Computed values

Formula & Symmetry & System & Theory & Remark & Local p-channel spin population (PAW-sphere projection) [electrons] \\
\hline
α-quartz SiO2 & P3221 & S on O's site next to Sn on Si's site, charge -1, spin 1/2, about C1 symmetry, nucleus: O with 1 Si at 1.59 Å and 1 Sn at 2.01 Å, 2.01 Å from the atom with the most spin & HSE06 & - & 0.120 \\
monoclinic HfO2 & P21/c & In on Hf's site next to Nb on Hf's site, charge +1, spin 1/2, about C1 symmetry, nucleus: O with 2 Hf at 2.03 to 2.09 Å and 1 In at 2.09 Å, 2.81 Å from the atom with the most spin & HSE06 & - & 0.018 \\
alpha-Al$_{2}$O$_{3}$ & - & germanium–hafnium defect pair (Ge$_{\mathrm{Al}}$–Hf$_{\mathrm{Al}}$), charge +1, spin 1/2, about C3 symmetry, nucleus: O with 2 Al at 1.83 Å and 1 Hf at 2.06 Å, 2.34 Å from the atom with the most spin, mean of 3 alike & HSE06 & this charge is never the stable one & 0.087 \\
hexagonal BN & - & boron–magnesium defect pair (B$_{\mathrm{N}}$–Mg$_{\mathrm{B}}$), at the measured lattice, charge +2, spin 1/2, about Cs symmetry, nucleus: N with 4 B at 1.53 to 1.62 Å, 1.62 Å from the atom with the most spin & HSE06 & - & 0.010 \\